Computed values

the 3-cation-layer brookite TiO2(111) slab in vacuum (indexed on a 9.2 × 5.4 × 5.1 Å cell, bare) was studied in one-shot HSE06 on r2SCAN+rVV10 orbitals and geometries (remark: not checked against measurements; these methods wrongly put other TiO2 phases below rutile), where its energy relative to the bulk rutile (P42/mnm) phase equals 283.5 meV per cation and its energy of the crystal that it was cut from relative to the bulk rutile (P42/mnm) phase equals -42.7 meV per cation.